When KGdP4O12 (C2/c, #15) is calculated with r2SCAN, the shortest P–O distance is 1.48 Å, the shortest Gd–O distance is 2.37 Å and the shortest K–O distance is 2.74 Å.